DFT results

CSi [F$\bar{4}$3m], stretched equally in all directions within (100), thickness unconstrained | DFT-r2SCAN | in-plane normal stress σ_[010] at σ$_{max}$ (+ for tension): 55.2 GPa | in-plane normal stress perpendicular to [010] at maximum stress (tension positive): 55.2 GPa | shortest interatomic distance d(Si–C) at the highest stress for pairs that were neighbours before straining: 2.15 Å | d$_{max}$(Si–C) at peak stress over pairs that are neighbors at zero strain: 2.15 Å